Computed values

the gas-phase dissociative electron attachment e⁻ + (CH2SiH2)2 → C2H7Si2⁻ (SMILES [CH]1[SiH2]C[SiH2]1) + H (parent molecule: 1,3-disilacyclobutane) was studied in CCSD(T)//ωB97X-D3(BJ) (remark: not checked against measurements), where its thermodynamic threshold energy at 0 K equals 2.34 eV. neutral loss of SiH3 on electron ionization of gaseous GeH3(SiH3) (products: GeH3⁺ + SiH3 + 2 e⁻) was studied in CCSD(T)//ωB97X-D3(BJ) (remark: not checked against measurements), where its thermodynamic threshold energy at 0 K equals 11.08 eV. Within CCSD(T)//ωB97X-D3(BJ), the gas-phase ion-pair formation e⁻ + SeI → Se⁺ + I⁻ + e⁻ (remark: not checked against measurements) is found to have a thermodynamic threshold energy at 0 K of 8.53 eV. Within PBE0-D3(BJ)//ωB97X-D3(BJ), the gas-phase DI channel e⁻ + SF5Br → 2e⁻ + SF5⁺ + Br (remark: not checked against measurements) is found to have a thermodynamic threshold energy at 0 K of 11.54 eV.